Simulation summary

HSE06-D3(BJ)//r2SCAN+rVV10 run on clean monoclinic ZrO2(-111), reaction ZnEt* → Zn* + Et* (further dissociation; following ZnEt2 → ZnEt* + Et*; the grafted Zn is bonded to one O of the surface), 1.33 nm² cell (remark: not checked against measurements; the saddle may be that of another motion) finished: activation barrier = 2.09 eV, reverse barrier = -0.01 eV, overall barrier (largest rise from any state to a later one) = 2.10 eV
r2SCAN+rVV10 run on α-cristobalite SiO2(101) with a single-silanol density of 4.9 nm⁻², band of the antisymmetric C-H stretch of CH3 bonded to Si (6 modes per cell) at the reacting site before the step O-SiMe3* + SiH2Cl2 → O-SiH2Cl* + SiMe3Cl (earlier: SiMe3(NMe2) binds at O-H and loses NMe2 as HNMe2), 1.6 nm² cell (remark: such values missed their lab check in r2SCAN+rVV10) finished: harmonic wavenumber of the band's lowest mode = 3089 cm-1, harmonic wavenumber of the band's highest mode = 3098 cm-1, harmonic wavenumber (as seen by a field normal to the surface) = 3097 cm-1, harmonic wavenumber (as seen by a field parallel to the surface) = 3091 cm-1
ωB97M-V//r2SCAN+rVV10 run on adsorbate-free GaN(10-10), reaction Ga(CH3)3(g) → Ga(CH3)2* + CH3* (dissociative adsorption; Ga(CH3)2 goes to the N atom and CH3 to the B atom) at two bonded surface atoms (bare B and bare N), 1.32 nm² cell (remark: not checked against measurements) finished: adsorption energy before reaction (negative if bound) = -1.50 eV, reaction energy (from the separated reactants to the product) = -1.21 eV
HSE run on Fe_Te in free-standing monolayer 2H-MoTe2 (remark: such sites, shapes and spins missed their lab check) finished: net spin moment (charge +1) = 3 μB, distance from the Fe atom to its nearest neighbour, Mo (charge +1) = 2.61 Å, Bader charge of the Fe atom (charge +1) = 0.33 e, distance from the Fe atom to its nearest neighbour, Mo (charge 0) = 2.59 Å, Bader charge of the Fe atom (charge 0) = 0.32 e, net spin moment (charge -1) = 5 μB
ωB97M-V/SMD//B3LYP-D4 run on splitting of the Si–Cl bond in Si(SiH3)3–Cl (a cluster mimicking Si after halogen-based etching) by molecular water under aqueous conditions, 2 further explicit waters, in pure water, associative path (remark: this method missed its lab check; the change with temperature is unreliable) finished: Gibbs energy barrier at 80 °C (largest rise from the reactants or any minimum reached first) = 40.6 kJ/mol, log10 of the Eyring rate per bond in s⁻¹ (80 °C, in pure water) = 6.9, Gibbs energy barrier at 160 °C (largest rise from the reactants or any minimum reached first) = 54.9 kJ/mol, log10 of the Eyring rate per bond in s⁻¹ (160 °C, in pure water) = 6.3
ωB97M-V//r2SCAN+rVV10 run on HCOOH on a suspended single layer of WS2, coverage 0.72 per nm², intact (remark: not checked against measurements) finished: adsorption energy (negative if bound) = -0.25 eV
DD-PBE0 on HSE06 geometries run on 2H-AlN, point defect Sb_{N}, charge +2, spin 1, about Cs symmetry, nucleus: Al with 4 N at 1.84 to 1.95 Å and 1 Al at 2.58 Å, 4.68 Å from the atom with the most spin, mean of 2 alike finished: net spin on the atom (in its Voronoi cell) = 0.011 electrons
r²SCAN run on amorphous In-Ga oxide (In:Ga = 1:1), O atom (bonded to 2 In and 2 Ga; 2.99 Å from the defect) at an O vacancy with one H 3.0 Å away (charge +1; as H on metal; the missing O was bonded to 2 In and 2 Ga; the metals nearest to the vacant site are In at 2.2 Å, Ga at 2.4 Å, Ga at 2.4 Å, In at 2.8 Å and Ga at 3.4 Å) (remark: such values missed their lab check; a learned potential made the glass) finished: quadrupole coupling C_Q of ¹⁷O = 3.76 MHz, field-gradient asymmetry η = 0.25
r²SCAN run on amorphous indium gallium zinc oxide with an atomic ratio of In:Ga:Zn = 3:2:1, Ga atom (bonded to 4 O; 3.10 Å from the defect) at an O vacancy (charge +2; the missing O was bonded to 2 In, 1 Ga and 1 Zn; nearest metals In at 2.5 Å, Zn at 2.5 Å, In at 2.6 Å, Ga at 3.1 Å and Ga at 3.1 Å) (remark: not checked against measurements; a learned potential made the glass; without the cell's charged background, about 0.2 eV higher per unit of positive charge; with the core hole its sign may differ) finished: initial-state Ga 1s binding-energy shift (relative to its element's mean in the defect-free film) = -0.42 eV, initial-state Ga 1s binding-energy shift (relative to the same atom without the defect) = -0.18 eV
rev-vdW-DF2//r2SCAN+rVV10 run on clean GaSb(110), etch step Cl2(g) → Cl (on 1 Ga) + Cl (on 1 Sb) (Cl2 breaking its Cl-Cl bond), 1.58 nm² cell (remark: not checked against measurements) finished: reaction energy (from the separated reactants to the product) = -3.04 eV
ωB97X-D3(BJ) run on gas-phase conversion of MoF5 to Mo(SiH3)F4 via silylation by Si2H6 with release of SiH3F finished: reaction entropy at 298 K and 1 bar = 3.9 J/(mol K)
rev-vdW-DF2 run on the reaction MoOCl3* → MoCl3* + O* on Mo(110) precovered with 10.7 O per nm², 1.12 nm² cell (remark: this method missed its lab check on clean surfaces' barriers; the layer has a lower arrangement that the search missed; the barrier may be far too high, as the path may not begin at the reactant's lowest pose; the layer rearranges into a higher form than its reference, and a lower one may exist; only an estimate, as no saddle converged) finished: energy of the transition state relative to the gas-phase reactant = -1.43 eV, energy of the transition state less that on the clean surface, both relative to the gas = 3.37 eV
rev-vdW-DF2 run on reaction Ru(PhEt)(chd)* → Ru(cyclo[C(CH2CH2)CHCHCHCHCH])(chd)* + H* on Ru(10-15) precovered with 11.8 H per nm², 1.69 nm² cell, PhEt: ethylbenzene, chd: 1,3-cyclohexadiene finished: C-H distance in the transition state (breaking bond) = 1.54 Å, magnitude of the transition state's imaginary frequency (rigid slab) = 886 cm-1, net Bader charge on the adsorbate in the transition state = -0.63 e, zero-point correction to the forward barrier = -0.14 eV
transition-state theory on r2SCAN+rVV10 run on H-terminated Ge(001)-(2×1) except at the reaction site, reaction SnH3* + H* → SnH2* + H2(g) (elimination from an adsorbed fragment; the group's H leaves with the other site's H) at neighbouring atoms of two dimers in one row (Ge-SnH3 and Ge-H), 2.56 nm² cell (remark: not checked against measurements) finished: log10 of the rate constant of crossing the barrier in s⁻¹ (300 °C) = -0.6, log10 of the rate constant of crossing the barrier in s⁻¹ (400 °C) = 1.6, log10 of the rate constant of crossing the barrier in s⁻¹ (500 °C) = 3.3
r2SCAN+rVV10 run on hydroxyl-covered monoclinic HfO2(-111) with OH densities of 2.3 nm⁻² (terminal) and 2.3 nm⁻² (bridging), surface O atom (bonded to Hf, and to W of the adsorbate; 0.2 Å above the adsorbate-free surface's top heavy atom) beside reacted WCl6 (split into Cl5W (on Hf and O) and Cl (on Hf)), coverage 0.76 per nm² (remark: other products may be lower) finished: bond length O-Hf = 2.17 Å, bond length O-W (to the adsorbate) = 1.76 Å
r2SCAN+rVV10 run on hydroxyl-terminated bixbyite Y2O3(111) with 3.1 bridging OH groups per square nanometer, Hf atom (in Cl3Hf; bonded to 3 Cl, and to 3 O of the surface) of reacted HfCl4 (split into Cl3Hf (on O and Y) and Cl (on Y)), coverage 0.52 per nm² (remark: other products may be lower) finished: shortest bond length Hf-Cl = 2.48 Å, longest bond length Hf-Cl = 2.54 Å, shortest bond length Hf-O (to the surface) = 2.03 Å, longest bond length Hf-O (to the surface) = 2.12 Å, height above the adsorbate-free surface's top heavy atom = 0.6 Å
rev-vdW-DF2 run on bare Ta(110), ordered monolayer of the phosphonic acid C12H24F3O3P (R-PO(OH)2 → RPO3H* + ½ H2, R = 12,12,12-trifluorododecyl), 4.35 molecules per nm², 1 per cell (remark: this kind of calculation missed its lab check; such changes were mostly too negative) finished: change in work function on coating = -0.71 eV
rev-vdW-DF2 run on clean InP(110) slab, band of the Hf-Cl stretch of Cl bonded to Hf (one mode per cell) at the reacting site after the step HfCl4 → HfCl3* + Cl*, 1.5 nm² cell (remark: not checked against measurements; the product may have lower forms) finished: infrared intensity (per cell, field normal to the surface) = 23 km/mol
r²SCAN run on amorphous indium gallium zinc oxide with an atomic ratio of In:Ga:Zn = 1:2:1, In atom (with a share of the trapped electrons; neighbours O at 2.15, 2.17, 2.25 and 2.30 Å; nearest metal Ga at 2.76 Å; 2.13 Å from the defect) at an O vacancy with one H 3.9 Å away (charge -1; as H on metal; the missing O was bonded to 2 Ga and 1 Zn; the metals nearest to the vacant site are Ga at 1.3 Å, Ga at 2.1 Å, In at 2.1 Å, Ga at 3.3 Å and Ga at 3.4 Å) (remark: such values missed their lab check, which had only other elements; a learned potential made the glass; metals trap two of the electrons, and in HSE06 such forms are almost never as stable as charge +1) finished: quadrupole coupling C_Q of ¹¹⁵In = 389 MHz, field-gradient asymmetry η = 0.80
LC-ωPBE-D3(BJ)/SMD//B3LYP-D4 run on cleavage of the Ge–Ge bond in the Ge cluster model Ge(GeH3)2(OH)-GeH3 by aqueous NH2O⁻, 3 further explicit waters, etchant at 1 mol/L, associative path (remark: this method missed its lab check) finished: Gibbs energy of the reactant complex relative to the separated reactants (25 °C) = 2.7 kJ/mol, Gibbs energy of the first transition state relative to the separated reactants (Ge-O forms and H transfer, 25 °C) = 25.0 kJ/mol, Gibbs energy of the first intermediate relative to the separated reactants (adduct, 25 °C) = 19.2 kJ/mol, Gibbs energy of the second intermediate relative to the separated reactants (with the bond broken and a new group on the center, 25 °C) = 67.4 kJ/mol, Gibbs energy of the third transition state relative to the separated reactants (H transfer, 25 °C) = 89.6 kJ/mol, Gibbs energy of the product complex relative to the separated reactants (25 °C) = 11.3 kJ/mol
RPBE//rev-vdW-DF2 run on surface reaction Ir(C2H4)(ads) → Ir(ads) + C2H4(ads) on Ir(111) (N precoverage 5.8 nm⁻²), 1.03 nm² cell (remark: the surface itself rearranges; only an estimate, as no saddle converged) finished: activation barrier from the adsorbed reactant = 2.33 eV, reverse activation barrier from the separately adsorbed products = 1.30 eV
r2SCAN+rVV10 run on NH2/NH-terminated β-Si3N4(0001) (6.0 and 6.0 nm⁻², respectively), reaction N-Zr(NEtMe)3* + NH3 + NH3 → N-Zr(NH2)(NEtMe)2* + HNEtMe + NH3 (co-reactant's ligand exchange; following N-H* + Zr(NEtMe)4 → N-Zr(NEtMe)3* + HNEtMe; the grafted Zr is bonded to one NH and one NH2 of the surface), 1.50 nm² cell finished: lower bound on the transition state's imaginary frequency = 803 cm-1
HSE run on near-interface C_O plus H in an a-HfO2/a-InGaZn4O7 stack, 3.7 Å into the amorphous InGaZn4O7 from interface 1 (remark: one site in one model; this method missed its lab check) finished: isotropic C-13 hyperfine coupling of the atom with the most spin (charge state +4) = 57.4 MHz
B3LYP-D4/C-PCM run on first intermediate of Ga–As bond scission in Ga(OH)2(H2O)-AsH2 (GaAs cluster model) by HF in water, 6 further explicit waters, etchant at 1 mol/L, a path on which the metal first binds the new group; at this point: with the bond whole and a new group other than water on the metal finished: Ga-As distance (bond to the leaving group) = 2.421 Å, Ga-F distance (new bond) = 1.863 Å, angle between the new bond and the bond to the leaving group = 114 degrees